First-principles data

G0W0@ωB97X-D3(BJ)//ωB97X-D3(BJ) run on gaseous GeH3(NCO), name: (isocyanato)germane (remark: not checked against measurements) finished: binding energy of occupied level 6, counted from the highest, with levels of like energy grouped = 20.4 eV, binding energy of occupied level 7, counted from the highest, with levels of like energy grouped = 28.8 eV, binding energy of occupied level 8, counted from the highest, with levels of like energy grouped = 33.7 eV